DFT results

amorphous Al₂O₃ surface bearing 7.2 OH groups per nm², trimethylindium adsorbed, in-plane cell area 1.11 nm²; r2SCAN+rVV10 (remark: includes a surface proton's move; one patch of a glass that a learned potential made; the slab has a lower form); minimum interatomic distance between In of the adsorbed molecule and O of the substrate surface: 2.29 Å; net charge of the adsorbed molecule by Bader charge analysis: -0.04 e